- conversion of adsorbed CH₂CHCHCH and adsorbed oxygen into adsorbed CH₂CHCCH and adsorbed OH on Ru(101̄5): rev-vdW-DF2 (remark: not checked against measurements) reaction energy with each species adsorbed separately -0.05 eV
- reaction Ir(EtCp)(cod)* → Ir(EtCp)* + cod* on Ir(111), cod: 1,5-cyclooctadiene: r2SCAN+rVV10//rev-vdW-DF2 (remark: this method puts whole depositions too far uphill) reaction energy with each species adsorbed separately -2.54 eV
- conversion of adsorbed HCOOH and adsorbed oxygen into adsorbed HCOO and adsorbed OH on Mo(321): rev-vdW-DF2 (remark: not checked against measurements) reaction energy with each species adsorbed separately -0.62 eV
- amorphous SiO₂ surface bearing 4.1 OH groups per nm², reaction O-H* + HfCp2Cl2 → O-Hf(C5H5)Cl2* + CpH (HfCp2Cl2 = dichlorobis(cyclopentadienyl)hafnium), surface cell area 1.45 nm²: HSE06-D3(BJ)//r2SCAN+rVV10 (remark: not checked against measurements; includes a surface proton's move; one patch of a glass that a learned potential made; the slab has a lower form) ΔE_rxn (separated reactants → adsorbed products) -1.17 eV, energy of the separated products relative to the separated reactants -0.78 eV, desorption energy of the gaseous by-product 0.39 eV
- reaction H2O* + O* → 2 OH* on Si-terminated hexagonal MoSi2(10-11): rev-vdW-DF2 (remark: not checked against measurements) reaction energy with each species adsorbed separately -0.88 eV